| Formula | System | Theory | Remark | min. Ga-Cl bond distance [Å] | Longest Ga–Cl bond [Å] | Ga–O bond length to the surface [Å] | Height h above the top non-H atom of the adsorbate-free slab [Å] |
|---|---|---|---|---|---|---|---|
| amorphous HfO2 with 6.7 OH groups/nm² | Ga atom (bonded to 3 Cl, and to O of the surface) of intact adsorbed GaCl3, coverage 0.84 per nm² | r2SCAN+rVV10 | one small patch, and a learned potential made the glass; a bond of the surface opens | 2.16 | 2.21 | 1.84 | -0.1 |